DFT results

Cd4STeSe2 (Pc) by DFT-r2SCAN → formation energy -0.72 eV per atom
B4Al2PSb5 (P3m1) by OFR2 → calculated band-gap energy 0.00 eV